Simulation summary

At the GGA-PBEsol level, Fe₂CoNi (space group I4̄m2) (uniaxial strain ∥ [110]: +2.4%, transverse dimensions constant) shows a mean distance to the nearest neighbour of 2.451 Å, a shortest distance from Co to its first shell of neighbours of 2.451 Å and a longest distance from Co to its first shell of neighbours of 2.513 Å.